Computed values

According to B2GP-PLYP-D3(BJ)//ωB97X-D3(BJ), the gas-phase ion-pair dissociation e⁻ + SbHBr → SbBr⁺ + H⁻ + e⁻ (remark: not checked against measurements) has a thermochemical threshold energy at 0 K of 10.08 eV.

At the HSE06 on r2SCAN geometries level, an O atom (bonded to 1 Ga and 2 Zn; 2.87 Å from the defect) at an O vacancy (charge +2; the missing O was bonded to 3 Ga; nearest metals Ga at 2.5 Å, Ga at 2.7 Å, Ga at 3.3 Å, Zn at 3.3 Å and Zn at 3.4 Å) in non-crystalline In–Ga–Zn oxide with [In]:[Ga]:[Zn] = 1:2:1 (remark: such values missed their lab check; a learned potential made the glass; includes a lasting rearrangement of the glass) shows a quadrupole coupling C_Q of ¹⁷O of 4.44 MHz.

According to HSE06 ΔSCF on r2SCAN geometries, a Ga atom (with a share of the trapped electrons; neighbours O at 1.87, 1.88 and 1.92 Å; nearest metal Ga at 2.40 Å; 4.55 Å from the defect) at an O vacancy holding one H (charge -1; as H on metal; the missing O was bonded to 1 In and 2 Ga; nearest metals Ga at 1.6 Å, In at 2.1 Å, Ga at 2.5 Å, Zn at 3.4 Å and In at 3.5 Å) in InGaZnO4 in a low-density amorphous state at 5.53 g/cm³ (remark: not checked against measurements; a learned potential made the glass; metals trap two of the electrons, and in HSE06 such forms are almost never as stable as charge +1; includes a lasting rearrangement of the glass; without the cell's charged background, about 0.2 eV higher per unit of positive charge) has a core-level Ga 2p binding-energy shift (relative to its element's mean in the defect-free film) of -0.46 eV.

According to rev-vdW-DF2, oxygen adatom on chlorine-precovered molybdenum (110) (8.9 × 10¹⁴ Cl atoms/cm²) (1.12 nm² of surface per periodic cell) (remark: the layer rearranges into a higher form than its reference, and a lower one may exist) has a net Bader charge on the adsorbate of -1.03 e, a work function change on adsorption of 0.05 eV and a highest harmonic wavenumber of the adsorbate of 529 cm-1.

At the PBEsol ΔSCF on r2SCAN geometries level, the F–F complex (F_i–F_i) in α-gallium(III) nitride (charge -2, atom: F with 5 Ga at 1.91 to 2.45 Å, 4 N at 2.42 to 2.46 Å and 1 F at 2.46 Å, part of the defect) (remark: such values missed their lab check, which had only other elements) shows a core-level F 1s binding-energy shift (relative to F on N's site at charge +2) of -3.64 eV.

According to HSE06, the N–N complex (N_i–N_i) in w-aluminum nitride (lowest-energy structure taken separately for each charge) (remark: not checked against measurements) has a relaxation volume (charge +2, Fermi level at the valence band top) of 18.4 Å³, a relaxation volume (charge +2, Fermi level at the conduction band bottom) of 32.4 Å³, a slope of the formation energy with tensile biaxial strain in the (001) plane (charge +2, Fermi level at the valence band top) of -347 meV/%, a slope of the formation energy with tensile strain under uniaxial stress along [100] (charge +2, Fermi level at the valence band top, minimum over orientations) of -178 meV/% and a slope of the formation energy with tensile strain under uniaxial stress along [100] (charge +2, Fermi level at the valence band top, maximum over orientations) of -13 meV/%.

According to r2SCAN, the antiphase boundary on (110) in boron arsenide (space group F-43m) (translated parallel to the fault from the ideal position, 2×10²⁰ valence-band holes per cm³) (remark: not checked against measurements) has a fault energy of 311 mJ/m².

According to r2SCAN, an O atom (bonded to 2 In and 1 Ga; 3.95 Å from the defect) at interstitial H (charge +1; as a hydroxyl; nearest metals In at 2.4 Å, In at 2.6 Å, Ga at 2.7 Å, In at 3.1 Å and In at 3.3 Å) in non-crystalline In–Ga–Zn oxide with [In]:[Ga]:[Zn] = 2:2:1 (remark: not checked against measurements; a learned potential made the glass; includes a lasting rearrangement of the glass; without the cell's charged background, about 0.2 eV higher per unit of positive charge; with the core hole its sign may differ) has an initial-state O 1s binding-energy shift (relative to its element's mean in the defect-free film) of 0.04 eV and an initial-state O 1s binding-energy shift (relative to the same atom without the defect) of 0.14 eV.

According to transition-state theory on rev-vdW-DF2//r2SCAN+rVV10, MoO2Cl2 adsorbed on bare Ir(111) (1.02 nm² cell, gas at 10 Pa) (remark: this method missed its lab check on desorption; the adsorbed molecule has a nearly broken bond) has a log10 of the equilibrium fractional coverage by the intact molecule, ignoring reactions (250 °C) of 0.0.

At the r2SCAN+rVV10 level, one O2 molecule on free-standing monolayer 1H-MoS2 with one S vacancy in the upper face (in its physisorption well on the upper side) (remark: the molecule can also react with the sheet) shows a O-O bond length in the molecule of 1.226 Å, a largest displacement of an atom of the sheet of 0.00 Å and a net spin moment of 2 μB.

At the RPBE ΔSCF on r2SCAN+rVV10 geometries level, a C atom (bonded to F, and to 2 Si and Ni of the surface) of intact adsorbed CF on bare, unpassivated NiSi(010) (space group No. 62, Pnma setting, b shortest) (adsorption density 0.89 nm⁻²) (remark: not checked against measurements; the thin slab distorts; the surface is metastable, as it has a lower form; a bond of the surface opens) shows a core-level C 1s binding-energy shift (relative to C bonded to 4 H in gaseous CH4, after adding the adsorbate-free surface's work function) of -2.00 eV.

According to r2SCAN+rVV10, an O atom (in C2H8GaHfO3; bonded to H, Hf and Ga) of the adsorbed product of the step Hf-O-H* + GaMe3 → Hf-O-GaMe2* + CH4 (earlier: HfCl4 binds at O-H and loses Cl as HCl, then H2O replaces the grafted group's Cl with OH, releasing HCl (three times)) on α-cristobalite SiO2(101) with 4.9 Q³ silanols/nm² (adsorption density 0.61 nm⁻²) (remark: the product may have lower forms) has a bond length O-H of 0.96 Å, a bond length O-Hf of 2.03 Å, a bond length O-Ga of 2.12 Å and a height above the adsorbate-free surface's top heavy atom of 2.7 Å.

According to HSE06 on r2SCAN geometries, an In atom (bonded to 5 O at 2.09 to 2.21 Å) in non-crystalline In–Ga–Zn oxide with [In]:[Ga]:[Zn] = 4:1:1 (quenched sample no. 1, free of defects) (remark: such values missed their lab check, which had only other elements; a learned potential made the glass) has a quadrupole coupling C_Q of ¹¹⁵In of 132 MHz.

At the r2SCAN + Boltzmann transport with a constant relaxation time level, zirconium copper silicide (ZrCuSi2) (space group P4/nmm) (r2SCAN-optimized geometry) (remark: this method missed its lab check on Hall coefficients for a constant mean free path) shows an ordinary weak-field Hall coefficient at 295 K (negative if electron-like) (field along a) of 4.80 ×10⁻¹⁰ m³/C, an ordinary weak-field Hall coefficient at 295 K (negative if electron-like) (field along c) of 0.350 ×10⁻¹⁰ m³/C and an ordinary weak-field Hall coefficient at 295 K (negative if electron-like) (averaged over directions) of 3.32 ×10⁻¹⁰ m³/C.

According to ωB97M-V//ωB97X-D3(BJ), gaseous HfCp(OMe)3 (name: (cyclopentadienyl)trimethoxohafnium) has a C 2p share of the orbital emptied by vertical ionization of 71 %, a O 2p share of the orbital emptied by vertical ionization of 20 % and a root-mean-square radius of the orbital emptied by vertical ionization of 2.2 Å.

At the r2SCAN+rVV10 level, HfO2 with the monoclinic P21/c structure, Al acceptors on 6.25% of the cation sublattice, O-site vacancies (1.56%) providing charge compensation (in-plane cell vectors of the polar phase's (001) plane scaled by -1% biaxial strain, own orientation of lowest energy, one special quasi-random Hf30Al2O63 cell) (remark: not checked against measurements) shows an energy relative to the polar Pca21 film of -30.6 meV per formula unit.